DFT results

Calculations on Sr2La3Nb3O14 in C2 with HSE yield a calculated band gap E_g of 4.64 eV.
Calculations on ordered Na₀.₅Li₀.₅C₆ in Pmmm, #47 (spin-orbit: if heavy) with linear response in r2SCAN yield an electron-phonon coupling constant of 0.42.
With Boltzmann equation in r2SCAN+rVV10, we obtain for CuAu3Ga3AlTe8 in P-4 (temperature: 300) a directionally averaged lattice thermal conductivity κ_L at 300 K from the r2SCAN phonon BTE of 0.45 W m⁻¹ K⁻¹, a smallest principal value of the lattice thermal conductivity tensor at 300 K from the Boltzmann transport equation with r²SCAN of 0.42 W m⁻¹ K⁻¹, an anisotropy factor κ_lat(max)/κ_lat(min) at T = 300 K from the BTE with the r2SCAN meta-GGA of 1.12 and a ⟨Γ/ω⟩ (phonon BTE, r2SCAN, 300 K) of 5.70 %.
Calculations on ordered In₀.₁₂₅Al₀.₈₇₅N in Cm, #8 with HSE (remark: without LO-TO splitting) yield a highest-frequency Γ mode without LO–TO splitting of 765 1/cm.
With anisotropic Eliashberg theory in r2SCAN, we obtain for ScNb₂CN₂ in P3̄m1, #164 (spin-orbit: if heavy) a T_c (anisotropic Eliashberg, r2SCAN, any SOC correction included) of 10.8 K.
Calculations on ZnCo₂S₃ in I4̄m2, #119 with r2SCAN+rVV10 yield a shear modulus of 35 GPa and a tensile modulus of 91 GPa.
Calculations on RbAgHgTe₂(201) in Pnma, #62 with r2SCAN+rVV10 (remark: may be polar) yield a surface energy γ of 0.36 J m⁻².
Calculations on AgSiTe₃ in P3̄1m, #162 with r2SCAN+D4 yield a volume per atom of 27.4 Å^3/atom.
With r²SCAN, we obtain for PdSi₁₂As₆(0001) in R3̄, #148 a surface energy γ of 0.24 J m⁻².
Calculations on Ca₂AlGeO₆(110) in Fm3̄m, #225 with r2SCAN+rVV10 yield a surface energy γ of 1.69 J m⁻².
With HSE, we obtain for spinel MgIn2O4 in Fd-3m a calculated E_g (direct) of 3.54 eV.
Calculations on NaRhGe₂O₆ in P3̄1m, #162 (temperature: 300, mass of: Na, mass: 6.5) with Boltzmann equation in PET-MAD, on a structure that the potential relaxed and DFT didn't, with Na's mass set to 6.5 yield a MLIP-BTE ⟨κ_l⟩ at 300 K with one element assigned a different mass of 7.03 W m⁻¹ K⁻¹, a phonon thermal conductivity κ_ph in the best heat-conducting direction at 300 K with the mass of one atomic species altered (Boltzmann transport, machine learning interatomic potential) of 10.19 W m⁻¹ K⁻¹, a lattice thermal conductivity along the least conductive direction at 300 K (BTE, machine-learned potential, atomic mass of one element changed) of 0.72 W m⁻¹ K⁻¹, a ratio of maximum to minimum directional lattice thermal conductivity at 300 K from the Boltzmann transport equation with a machine learning potential and a modified atomic mass for one element of 14.21, an average isotopically pure lattice thermal conductivity at 300 K (BTE, machine-learning potential, atomic mass of one element changed) of 7.12 W m⁻¹ K⁻¹ and a phonon ⟨Γ/ω⟩ at 300 K (MLIP, BTE, modified mass for one element) of 6.72 %.
Calculations on SiC in Pbca, #61 with HSE yield a formation energy per atom of -0.24 eV/atom. When SiC (β, cubic, F-43m) is measured, the formation enthalpy is -65.3 kJ/mol (298 K).
Calculations on CsGe2Br5 in P1 (window: 150 450) with HSE (remark: relaxed again to an a axis 8% longer than its try's) yield a HSE06 frequency of the most intense Raman mode in the 150–450 cm⁻¹ range of 150 1/cm and an ω_max(Γ) in HSE06 without LO-TO splitting of 231 1/cm.
Calculations on Ca₂Hf₂OF₁₂ in Cm, #8 with HSE yield a calculated band gap E_g of 6.22 eV.
Calculations on Na₅Pr₄Ge₄O₁₆F in I4̄, #82 with r2SCAN, quasi-harmonic to first order yield a direction-averaged linear expansion coefficient α_L(300 K) computed with the r2SCAN functional of 13.8 ppm/K, a mean α_L (r²SCAN, 300–1000 K) of 15.0 ppm/K, a mode-averaged Grüneisen parameter at 300 K calculated with the r²SCAN functional of 1.52 and a (∂P/∂T)_V at 300 K (r2SCAN) of 3.58 MPa/K.
Calculations on MnOsAl₄ in P4/mmm, #123 with r²SCAN yield a ρ of 7.01 g cm⁻³, a decomposition energy ΔE_d (compound minus competing phases) of 49 meV atom⁻¹, a cohesive energy of 4.69 eV/atom and a density of states at the Fermi level of 0.18 per eV per atom.
With Boltzmann equation in r2SCAN, we obtain for LaAlO3 in Imma (temperature: 600) an average κ_L (r2SCAN, 600 K) of 5.8 W m⁻¹ K⁻¹, a smallest principal value of the lattice thermal conductivity tensor at 600 K from the Boltzmann transport equation with r²SCAN of 5.37 W m⁻¹ K⁻¹, an anisotropy factor κ_lat(max)/κ_lat(min) at T = 600 K from the BTE with the r2SCAN meta-GGA of 1.12, a ⟨Γ/ω⟩ (phonon BTE, r2SCAN, 600 K) of 4.63 % and a relative coherence contribution to the lattice thermal conductivity at 600 K (BTE, r2SCAN) of 17.47 %.
Calculations on Ag₂CdGa₁₂Te₂₀ in R3, #146 with HSE yield a calculated E_g (direct) of 1.59 eV.
With r²SCAN, we obtain for ScFeCo₂ in Fm3̄m, #225 a magnetization M of 1.26 μB per atom.
Calculations on rhombohedral Sb(011̄2) in R3̄m, #166 with r2SCAN+rVV10 yield a surface energy γ of 0.44 J m⁻².
With r2SCAN+U, we obtain for Bi₂FeGaO₆ in Pc, #7 a K_0 of 109 GPa.
Calculations on LaIrSi₃(112) in I4mm, #107 with r²SCAN yield a surface energy γ of 1.38 J m⁻².
Calculations on MoS₂ in P6₃/mmc, #194 with PBEsol, with HSE06's band energies yield a hole weighted mobility μ_w (mobility × DOS mass^(3/2)) of 230 cm² V⁻¹ s⁻¹ and an in-plane hole mobility (basal plane) of 550 cm² V⁻¹ s⁻¹.